Simulation summary

Task: estimate the DFT-r2SCAN result for the (110) surface plane of MgCN₂ (#122) (9.5-Å-thick slab) (remark: doubtful: the cells may differ in a second way, such as a distortion that only some of them made, so their differences needn't come from the stated change).
Answer: electron affinity 1.98 eV

Q: What does r²SCAN+rVV10 give for BiTeO₃I (#14) (remark: doubtful: it includes the strain energy of another functional's geometry)?
A: The energy of formation is -1.19 eV/atom.

Task: estimate the MACE-MPA-0 (machine-learned potential) result for the (010) surface of CaMg5Sn6 (C2/m) (21.5 Å film) (remark: doubtful).
Answer: surface energy 0.51 J/m2

Task: estimate the DFT-r2SCAN result for FeK₂GeTe₄ (#121).
Answer: lattice constant a 8.593 Å and lattice constant c 7.121 Å

Task: estimate the DFT-PBEsol result for a Sc-for-Pu substitution in Ru₂PuSi₂ (#139) (1 of 5 replaced).
Answer: lattice constant a 4.097 Å, lattice constant c 9.593 Å, mean distance from the doped site to its 16 nearest neighbours 3.141 Å and change in volume per atom -1.066 %

Q: What does DFT-HSE06 give for the (001) surface of PdNi4Cu4 (I4/mmm) (3.5 Å film)?
A: The net moment is 0.47 μB/atom.

Q: What does mBEEF give for a neutral S-on-Se antisite in MoVS3Se (Pmm2) (24-atom cell, from the pure elements) (remark: doubtful: it includes the strain energy of another functional's geometry)?
A: The defect formation energy is -0.45 eV.

Q: What does DFT-HSE06 give for neutral antisite Ag on the Te sublattice (4-fold site) in AgScTe₂ (#160) (supercell size: 28 atoms)?
A: The calculated widest gap near the Fermi level is 1.272 eV and the calculated gap between filled and empty levels is 0.000 eV.

Q: What does r²SCAN+SOC give for the (110) surface of Hf4ZrC5 (I4/mmm) (6.9 Å film)?
A: The calculated band gap is 0.00 eV.

Q: What does DFT-r2SCAN give for rock-salt HfN?
A: The lattice constant a is 4.511 Å.
When it is measured, a = 4.51 Å (NaCl type, powder, 302 K, X-ray diffraction).

Q: What does SG4 give for an In-for-Ge substitution (next to 1 Ge and 3 Si) in SnGeSi₄ (#156) (1 of 6 replaced)?
A: The density of states within about 0.4 eV of the Fermi level is 0.109 states/eV per atom.

Task: estimate the DFT-PBEsol result for NbCr6Sn3Ge3 (P3m1).
Answer: volume 14.9 Å³/atom

Q: What does DFT (LDA) give for an ultrathin sheet of SnTe (#62) (layer count 3)?
A: The ionization energy is 4.41 eV.

Task: estimate the DFT-PBEsol result for IrPTe (P213).
Answer: elastic constant C44 89.08 GPa, Poisson's ratio (Hill average) 0.245, longitudinal speed of sound in a polycrystal 5.458 km/s, transverse speed of sound in a polycrystal 3.172 km/s and elastic Debye temperature 398.3 K

Task: estimate the DFT-r2SCAN result for a La-for-Zr substitution in Mo₂WZrS₈ (#156) (1 of 4 replaced) (remark: doubtful: it includes the strain energy of another functional's geometry).
Answer: substitution energy 2.35 eV

Q: What does DFT-r2SCAN give for Pb7SeTe6 (I4/mmm)?
A: The lattice constant a is 4.590 Å and the lattice constant c is 45.38 Å.